junction between InP1−xSbx (x = 0.3125) and AlSb, pseudomorphic on InAs0.8125Sb0.1875(001) by HSE06 + spin-orbit coupling => conduction-band offset (AlSb minus InP0.6875Sb0.3125) 1.043 eV, calculated Eg(InP0.6875Sb0.3125) 0.489 eV